DFT results

gaseous Ru(O2CH)2, name: bis(formato)ruthenium
functional: CCSD(T)//ωB97X-D3(BJ)
remark: not checked against measurements; a ground state's spin is unsure
adiabatic electron affinity E$_{ea}$: 1.47 eV
VDE (anion): 1.58 eV

gaseous ZnEt2(NH3), name: amminediethylzinc
functional: ωB97M-V//ωB97X-D3(BJ)
remark: not checked against measurements; more diffuse functions might bind the anion more; the ion is at best metastable; a dipole-bound anion wouldn't show in this basis
AEA to a weakly bound anionic complex of fragments: -0.61 eV

gaseous C6H3F2 (SMILES Fc1[c]cc(F)cc1)
functional: ωB97M-V//ωB97X-D3(BJ)
remark: not checked against measurements
adiabatic electron affinity E$_{ea}$: 2.05 eV

gaseous Mo(iPrCp)H2, name: dihydrido(isopropylcyclopentadienyl)molybdenum
functional: ωB97M-V//ωB97X-D3(BJ)
remark: not checked against measurements; a ground state's spin is unsure
adiabatic electron affinity E$_{ea}$: 1.10 eV
VDE (anion): 1.27 eV

gaseous Ni(dmamp), name: (1-dimethylamino-2-methyl-2-propoxo)nickel
functional: ωB97M-V//ωB97X-D3(BJ)
remark: not checked against measurements; a ground state's spin is unsure
adiabatic electron affinity E$_{ea}$: 0.25 eV
VDE (anion): 0.40 eV

gaseous Si(iPr)F2, name: difluoro(isopropyl)silicon
functional: B2GP-PLYP-D3(BJ)//ωB97X-D3(BJ)
adiabatic electron affinity E$_{ea}$: 1.59 eV

gaseous CHF2CF2CHF
functional: ωB97M-V//ωB97X-D3(BJ)
remark: not checked against measurements
AEA to a weakly bound anionic complex of fragments: 2.53 eV

gaseous Ir(NMe3), name: (trimethylamine)iridium
functional: ωB97M-V//ωB97X-D3(BJ)
remark: not checked against measurements
AEA to a weakly bound anionic complex of fragments: 0.43 eV